The Cl_{Br} defect in a sheet of ZrS2Br2 (Cl doping level: 25%) was studied in DFT-LDA, where its theoretical largest gap near EF equals 1.462 eV and its theoretical occupied-unoccupied gap equals 1.462 eV.
orthorhombic scandium gallium oxide (Sc3GaO6) in Cmc21 was studied in HSE06 hybrid DFT, where its theoretical largest gap near EF equals 5.881 eV and its theoretical occupied-unoccupied gap equals 5.881 eV.